Computed values

* TlSb4F13 (I-4): HSE06 computed least direct gap 6.30 eV
* V3O7 (P1): r²SCAN density 3.50 g/cm³, energy above competing phases 15 meV/atom, cohesive energy 5.90 eV/atom [measured: V3O7 (C2/c): density = 3.46 g/cm³ (single crystal, macroscopic density)]
* Nb2CS MAX phase (P63/mmc): PBE density 6.92 g/cm³, energy above competing phases 20 meV/atom, cohesive energy 7.05 eV/atom, states at Fermi level 0.41 per eV per atom
* K2BaSnI6 (R3): r²SCAN density 3.67 g/cm³, energy above competing phases 29 meV/atom, cohesive energy 2.90 eV/atom
* Sn2Rh2La (P4/nmm): r²SCAN density 8.86 g/cm³, cohesive energy 5.08 eV/atom, states at Fermi level 0.63 per eV per atom
* ZrOSe (R-3m): r2SCAN+rVV10 shear modulus 32 GPa, Young's modulus 80 GPa
* AlScSi (F-43m): r²SCAN density 2.95 g/cm³, energy above competing phases 409 meV/atom, cohesive energy 4.31 eV/atom, states at Fermi level 0.48 per eV per atom
* C3H6S3 (Pmn21): r2SCAN+D4 net magnetic moment 0.00 μB per atom
* NbCsCl3 (P63/mmc): r2SCAN+rVV10 formation energy -1.81 eV per atom
* InSbS3 (Pnma): r2SCAN+rVV10 computed least direct gap 1.81 eV
* NiS (P42/m): PBE formation energy -0.33 eV per atom [measured: NiS (millerite, R3m): formation enthalpy = -82 kJ/mol (298.15 K)]
* PbNa2O3 (Immm): HSE06 computed band gap 1.54 eV
* Rb2Au2ZnAs2 (C2/m): HSE06 computed least direct gap 2.42 eV
* Al4Rh7Ti2 (R-3m): r²SCAN density 8.59 g/cm³, cohesive energy 5.75 eV/atom, states at Fermi level 0.352 per eV per atom
* AgKC2O5 (P1): r2SCANh computed least direct gap 4.18 eV, density 3.43 g/cm³, energy above competing phases 48 meV/atom
* Al2YLaO6 (R32): HSE06 computed band gap 6.26 eV